1. tetragonal ZrTiO4 (space group I41md), at a pressure of 6 GPa: DFT-PBEsol a-axis lattice constant 6.611 Å, c 6.163 Å, ρ_calc 5.008 g/cm³, mean nearest-neighbour (NN) spacing 1.951 Å, shortest Zr–X distance (X in the first shell) 2.039 Å, longest Zr bond length in the first coordination shell 2.085 Å [experimental value: ZrTiO4 (orthorhombic, Pbcn) at ambient pressure: density = 5.15 g/cm³ (theoretical density from unit cell)]